| Formula | Space group | Method | Result |
|---|---|---|---|
| ordered Rb$_{0.5}$K$_{0.5}$O$_{3}$ | C2/m | r2SCAN shifted to the HSE06 gap | photon energy hν at the 10 per micron onset of direct absorption 1.40 eV; ideal PCE at 0.5 μm absorber thickness (direct transitions only) 31.7 % |
| Pd$_{3}$RhTe$_{6}$ | R3 | r²SCAN | volume 24.5 Å3/atom |
| BaPt$_{2}$Ga$_{3}$ | Cmcm | r²SCAN | ρλ product along the least favorable axis 27.1 ×10⁻¹⁶ Ω m² |
| ordered Cs$_{0.25}$Rb$_{0.25}$Na$_{0.5}$I | P2/m | r2SCAN shifted to the HSE06 gap + spin-orbit coupling | refractive index along the b axis at 589 nm 1.82; refractive index along the a axis at 589 nm 1.82; refractive index at 589 nm normal to the ab plane 1.84 |